Compound & System & Theory & Remark & Log10 of the net rate per site in s⁻¹, ignoring competing reactions (150 °C) & Log10 of the net rate per site in s⁻¹, ignoring competing reactions (250 °C) & Log10 of the net rate per site in s⁻¹, ignoring competing reactions (350 °C) & Log10 of the net rate per site in s⁻¹, ignoring competing reactions (450 °C) \\
\hline
methyl-terminated amorphous SiO₂ with residual OH (2.8 Si-CH₃ and 1.4 OH per nm²), a model of SiOCH & reaction Hacac → acac* + H* (by O-H scission, opening one of the surface's Si-O bonds; Hacac = acetylacetone (enol)), 1.45 nm² cell, gas at 10 Pa & transition-state theory on rev-vdW-DF2//r2SCAN+rVV10 & this method missed its lab check on sticking probabilities; a lower path may exist; one patch of a glass that a learned potential made; the slab may have a lower form; with estimated vibrations & -13.1 & -10.9 & -9.4 & -9.1 \\